Relaxed structures from a DFT study of the reaction Sb(CH3)3(g) → Sb(CH3)2* + CH3* (dissociative adsorption; Sb(CH3)2 goes to the Ga atom and CH3 to the As atom) at two bonded surface atoms (bare Ga and bare As) on clean GaAs(111)A-2×2

They can include metastable forms and reference structures, such as a clean host or a free molecule. Learned potentials proposed many of the starting structures, and made any amorphous part.

A slab (As48C3Ga45H18Sb), relaxed in r2SCAN+rVV10 with the first 33 atoms held:
115
Lattice="13.834 0 0 6.917 11.9806 0 0 0 30" pbc="T T F"
H 6.917 0 6
H 3.458 1.997 6
H 10.375 1.997 6
H 13.834 3.994 6
H 3.459 5.99 6
H 10.376 5.99 6
H 6.917 7.987 6
H 10.376 9.984 6
H 17.293 9.984 6
As 0 0 7.53
As 6.917 0 7.53
As 3.458 1.997 7.53
As 10.375 1.997 7.53
As 6.917 3.994 7.53
As 13.834 3.994 7.53
As 3.459 5.99 7.53
As 10.376 5.99 7.53
As 6.917 7.987 7.53
As 13.834 7.987 7.53
As 10.376 9.984 7.53
As 17.293 9.984 7.53
Ga 2.306 0 8.345
Ga 9.223 0 8.345
Ga 5.764 1.997 8.345
Ga 12.681 1.997 8.345
Ga 2.306 3.994 8.345
Ga 9.223 3.994 8.345
Ga 5.764 5.99 8.345
Ga 12.681 5.99 8.345
Ga 9.223 7.987 8.345
Ga 16.14 7.987 8.345
Ga 5.764 9.984 8.345
Ga 12.681 9.984 8.345
As 2.361 0.002 10.794
As 9.221 0 10.766
As 5.736 1.95 10.796
As 12.651 2.044 10.792
As 2.305 3.993 10.766
As 9.276 3.993 10.795
As 12.654 5.944 10.796
As 5.737 6.035 10.795
As 9.223 7.99 10.765
As 16.196 7.985 10.792
As 5.737 9.938 10.796
As 12.654 10.032 10.794
Ga 11.545 0.001 11.563
Ga 8.059 2.013 11.568
Ga 14.973 1.98 11.56
Ga 4.629 3.992 11.569
Ga 8.062 5.976 11.559
Ga 14.979 6.006 11.563
Ga 11.548 7.989 11.563
Ga 8.061 10.003 11.563
Ga 14.979 9.963 11.559
Ga 4.612 0 11.728
Ga 11.527 3.993 11.721
Ga 4.612 7.986 11.721
As 11.511 0.001 14.017
As 1.162 2.01 14.008
As 8.072 1.979 14.022
As 4.594 3.986 14.023
As 8.078 6.005 14.01
As 14.997 5.976 14.018
As 11.515 7.99 14.017
As 8.079 9.974 14.018
As 14.994 9.998 14.007
As 4.611 0.001 14.145
As 11.527 3.993 14.139
As 4.611 7.985 14.14
Ga 13.834 0.005 14.79
Ga 6.918 3.996 14.79
Ga 13.839 7.989 14.79
Ga 3.441 2.011 14.937
Ga 10.358 1.975 14.923
Ga 13.86 3.989 14.917
Ga 3.45 5.963 14.926
Ga 10.363 6.014 14.917
Ga 6.944 7.988 14.917
Ga 10.365 9.965 14.928
Ga 17.276 10.004 14.917
Ga 13.856 11.972 14.933
As 13.833 0.01 17.292
As 6.927 4.016 17.271
As 13.838 7.994 17.291
Ga 2.486 0.011 17.436
As 10.229 1.763 17.418
Ga 12.595 2.16 17.436
As 3.303 2.253 17.397
Ga 9.403 4.014 17.431
As 14.132 4.001 17.407
As 3.327 5.748 17.421
Ga 12.6 5.843 17.427
Ga 5.692 6.16 17.434
As 10.24 6.257 17.407
As 7.217 8.005 17.407
Ga 16.321 7.993 17.436
As 10.234 9.742 17.422
Ga 19.511 9.84 17.428
Ga 12.6 10.148 17.432
As 17.148 10.243 17.407
As 14.134 11.976 17.392
Ga 5.683 1.86 17.669
Sb 5.969 2.179 20.384
H 8.542 1.403 20.658
H 8.459 3.173 20.663
H 5.752 4.827 20.835
C 8.003 2.263 21.051
H 4.161 4.075 21.058
C 5.224 3.981 21.272
H 12.517 11.733 21.523
H 4.104 0.696 21.665
C 5.188 0.731 21.762
H 8.035 2.269 22.14
H 5.391 3.956 22.348
H 5.46 1.01 22.779

A slab (As48C3Ga45H18Sb), relaxed in r2SCAN+rVV10 with the first 33 atoms held:
115
Lattice="13.834 0 0 6.917 11.9806 0 0 0 30" pbc="T T F"
H 6.917 0 6
H 3.458 1.997 6
H 10.375 1.997 6
H 13.834 3.994 6
H 3.459 5.99 6
H 10.376 5.99 6
H 6.917 7.987 6
H 10.376 9.984 6
H 17.293 9.984 6
As 0 0 7.53
As 6.917 0 7.53
As 3.458 1.997 7.53
As 10.375 1.997 7.53
As 6.917 3.994 7.53
As 13.834 3.994 7.53
As 3.459 5.99 7.53
As 10.376 5.99 7.53
As 6.917 7.987 7.53
As 13.834 7.987 7.53
As 10.376 9.984 7.53
As 17.293 9.984 7.53
Ga 2.306 0 8.345
Ga 9.223 0 8.345
Ga 5.764 1.997 8.345
Ga 12.681 1.997 8.345
Ga 2.306 3.994 8.345
Ga 9.223 3.994 8.345
Ga 5.764 5.99 8.345
Ga 12.681 5.99 8.345
Ga 9.223 7.987 8.345
Ga 16.14 7.987 8.345
Ga 5.764 9.984 8.345
Ga 12.681 9.984 8.345
As 2.361 0.002 10.794
As 9.221 0 10.766
As 5.736 1.95 10.796
As 12.651 2.044 10.792
As 2.305 3.993 10.766
As 9.275 3.994 10.795
As 12.654 5.945 10.796
As 5.737 6.036 10.795
As 9.223 7.99 10.765
As 16.195 7.986 10.792
As 19.57 9.938 10.796
As 12.654 10.033 10.794
Ga 11.545 0.001 11.563
Ga 8.059 2.013 11.568
Ga 14.973 1.98 11.559
Ga 4.629 3.993 11.569
Ga 8.061 5.977 11.559
Ga 14.979 6.007 11.563
Ga 11.548 7.989 11.563
Ga 8.061 10.003 11.563
Ga 14.979 9.964 11.56
Ga 4.611 0 11.727
Ga 11.527 3.994 11.721
Ga 4.612 7.986 11.721
As 11.51 0.002 14.018
As 1.161 2.01 14.008
As 8.072 1.978 14.021
As 4.594 3.987 14.022
As 8.077 6.005 14.01
As 14.996 5.977 14.018
As 11.515 7.991 14.017
As 8.078 9.975 14.018
As 14.992 9.999 14.008
As 4.611 0.002 14.144
As 11.526 3.994 14.14
As 4.611 7.986 14.141
Ga 13.833 0.006 14.79
Ga 6.918 3.994 14.788
Ga 13.839 7.99 14.79
Ga 3.44 2.011 14.935
Ga 10.356 1.977 14.925
Ga 13.86 3.99 14.917
Ga 3.45 5.964 14.925
Ga 10.362 6.015 14.916
Ga 6.944 7.989 14.918
Ga 10.364 9.965 14.928
Ga 17.275 10.005 14.917
Ga 13.854 11.973 14.935
As 13.832 0.011 17.291
As 6.927 4.016 17.268
As 13.837 7.995 17.291
Ga 2.484 0.013 17.435
As 10.228 1.766 17.421
Ga 12.595 2.162 17.435
As 3.301 2.254 17.393
Ga 9.402 4.018 17.431
As 14.13 4.003 17.407
As 3.327 5.75 17.422
Ga 12.598 5.844 17.426
Ga 5.692 6.161 17.434
As 10.238 6.26 17.405
As 7.217 8.007 17.408
Ga 16.32 7.996 17.435
As 10.233 9.744 17.421
Ga 19.51 9.841 17.428
Ga 12.6 10.149 17.433
As 17.148 10.245 17.407
As 14.132 11.979 17.394
Ga 5.681 1.861 17.672
Sb 5.892 2.207 20.396
H 8.566 2.343 20.734
H 4.67 4.596 20.725
H 6.431 4.826 20.753
C 5.61 4.207 21.113
H 8.012 0.716 21.152
C 7.801 1.778 21.266
H 4.683 0.089 21.584
H 3.583 1.481 21.598
C 4.61 1.16 21.764
H 5.596 4.208 22.203
H 7.797 2.052 22.32
H 4.909 1.386 22.787
